r2SCAN gives Ru segregant at the O-terminated Rh(111)/SiO2(0001) coincidence interface (SiO2 as α-quartz) (most stable site, one solute atom per 0.81 nm², matched at 13:4 surface cells, rotated by 13.9°, SiO2 strained by -1.5% and -1.5%) (remark: an idealized interface, with no sites tried inside the SiO2) a shortest Ru-O distance from the solute of 1.93 Å, a shortest Ru-Rh distance from the solute of 2.58 Å, a Bader charge of the Ru solute of 0.57 e, a Hirshfeld magnetic moment of the Ru solute of 0.00 μB and a Voronoi volume of the Ru solute of 12.4 Å³.